Computed values

- LiErGe (P-62m, hexagonal), electrons in the conduction band: HSE06 hybrid DFT Seebeck coefficient α for a doping density of 1e+18/cm³ at 600 K -34 μV K⁻¹, Seebeck coefficient α for a doping density of 1e+19/cm³ at 600 K -36 μV K⁻¹, Seebeck coefficient α for a doping density of 1e+20/cm³ at 600 K -53 μV K⁻¹, Seebeck coefficient α for a doping density of 1e+21/cm³ at 600 K -27 μV K⁻¹